First-principles data

- C in Fd-3m, cubic, Cu interstitial defect, charge state +1: PBEsol (remark: from a small supercell, whose images affect the defect strongly; rough, as a distortion around the defect is nearly unstable) Cu–C bond-stretching stiffness for each of the 4 C atoms closest to Cu 27.2 eV/Å², Cu–C stretching force constant for the 5th to 10th nearest C atoms 11.1 eV/Å²